Ru(0001), with a full layer of H in fcc hollows, surface Ru atom (bonded to 2 H and 9 Ru, and to C of the adsorbate; 0.1 Å above the adsorbate-free surface's top heavy atom; one of 2 alike) beside reacted CF (turned into CHF (with H from the slab, on Ru)), coverage 0.99 per nm² | r2SCAN on r2SCAN+rVV10 geometries (remark: other products may be lower) | Bader charge of Ru (ground state): 0.23 e | Bader charge of Ru (with the core hole, counting its charge): -0.11 e
clean (110) surface of RuAl, surface Ru atom (bonded to 6 Al and 4 Ru, and to N of the adsorbate; 0.2 Å above the adsorbate-free surface's top heavy atom) beside intact adsorbed HNEtMe, coverage 1.00 per nm² | r2SCAN on r2SCAN+rVV10 geometries | Bader charge of Ru (ground state): -1.49 e | Bader charge of Ru (with the core hole, counting its charge): -1.36 e